Computed values

Calculations on hexagonal HfMgS2 in P6_3/mmc, hexagonal with r2SCAN yield a calculated bandgap energy of 0.6 eV.
With r2SCAN+rVV10, we obtain for monoclinic Al2Te5 in C2/m, monoclinic a calculated monolayer E_g,dir − E_g of 0.16 eV, an isolated-layer ionization energy IE (work function if metallic) of 5.16 eV, a ΔE_vac across an isolated layer of 0.00 eV, a calculated bulk-to-monolayer band-gap widening of 0.41 eV and a total magnetic moment per area of an isolated single layer of 0 μB per nm².